Calculations on the gas-phase dissociative ionization e⁻ + GaCl2(NiPr2) → GaCl2 + NiPr2⁺ (rearranged) + 2 e⁻ with r2SCAN-D4//ωB97X-D3(BJ) (remark: not checked against measurements) yield a thermochemical onset at 0 K of 7.62 eV. With HSE06, we obtain for a complex of an As-on-Ga antisite defect and a Ga-on-As antisite defect (As_Ga–Ga_As) in ZB GaAs (-1 charge state, S = 1/2, near-C3v symmetry) (remark: this charge is never the stable one) a summed spin population Σρ(As) of 0.75 electrons and a summed spin population Σρ(Ga) of 0.25 electrons. With r2SCAN, we obtain for a complex of Ba replacing Hf and Sr replacing Hf (Ba_Hf–Sr_Hf) in monoclinic HfO₂ (charge state -2, at the O site coordinated by 3 Hf at 2.04–2.14 Å) an O Bader charge (one atom, 1.4 Å from the defect center) of -0.70 e, an O Bader charge (one atom, 2.5 Å from the defect center) of -1.34 e, a Hf Bader charge (one atom, 2.7 Å from the defect center) of 2.56 e, a Bader charge of one O atom 2.7 Å from the defect center (lower value of the 2 types at that distance) of -1.30 e, a Bader charge on a single O atom at 2.7 Å from the defect centre, the higher of 2 distinct values there of -0.76 e and an average Bader charge of 2 O atoms 2.8 Å from the defect center of -1.33 e. With r2SCAN, we obtain for a Ga atom (bonded to 5 O; 2.48 Å from the defect) at interstitial H (charge -1; as a hydroxyl; nearest metals Zn at 2.4 Å, Ga at 2.5 Å, In at 2.6 Å, Zn at 2.7 Å and Zn at 2.7 Å) in amorphous In-Ga-Zn oxide (In:Ga:Zn = 1:4:1) (remark: not checked against measurements; a learned potential made the glass; it may ionize in a larger cell; metals trap two of the electrons, and in HSE06 such forms are almost never as stable as charge +1; without the cell's charged background, about 0.2 eV higher per unit of positive charge; with the core hole its sign may differ) a Ga 1s XPS binding energy shift (initial-state approximation) referenced to the mean of all Ga sites in the defect-free film of -0.27 eV and an initial-state ΔBE(Ga 1s) vs. the same atom without the defect of -0.21 eV. With r2SCAN+rVV10, we obtain for the reaction Y-O + H2 → Y-H + H-O of one molecule with one Y-O bond in Y₂O₃ glass (after reaction at a representative 2.49 Å Y–O bond, attacked Y with 5 O neighbours, leaving O with 4 Y at 102°, 114°, 115° to the bond) (remark: a learned potential made the glass; other bonds change too; the molecule falls apart with no barrier) an Y···O separation of the attacked centre and the leaving atom of 3.91 Å, a d(Y–H) between the attacked atom and the attacking atom from the molecule of 2.45 Å, a distance between the molecule's attacking and transferred hydrogen atoms of 3.34 Å and a r(leaving O···transferred H) of 0.98 Å. With PBEsol on HSE06 geometries, we obtain for a complex of Al replacing Zr and Y replacing Zr (Al_Zr–Y_Zr) in monoclinic ZrO₂ (space group P2₁/c, no. 14) (charge -1, spin 1/2, about C1 symmetry, nucleus: Zr with 7 O at 2.05 to 2.28 Å, 6.76 Å from the atom with the most spin) (remark: this charge is never the stable one) a ⁹¹Zr quadrupole coupling constant CQ of -23.4 MHz and a net unpaired spin inside the atomic Voronoi polyhedron of 0.001 electrons. Calculations on the 180° domain wall on (10-10) in wurtzite Al0.741Zn0.130Ti0.130N (the zigzag inversion boundary IDB*, one random arrangement of 216 sites) with r2SCAN+rVV10 yield a unit-cell parameter a in the single-domain state of 3.153 Å and a monodomain lattice parameter c of 5.001 Å. Calculations on the etch step (*O)SiF(CH3)2 + HF(g) + H2O(g) → *OH + H2O(g) + SiF2(CH3)2(g) (HF breaking the last Si-O back bond, with H2O as the proton's relay) on α-cristobalite SiO2(101) with 4.9 single silanols per nm² (1.63 nm² cell) with r2SCAN+rVV10 (remark: this method missed its lab check on barriers) yield an E_act (adsorbed reactants → TS) of 0.82 eV, a TS energy relative to isolated reactants of -0.59 eV, an Ea,rev (from adsorbed products) of 0.72 eV and an overall activation barrier including desorption (largest uphill energy difference from any state to a later one) of 1.35 eV.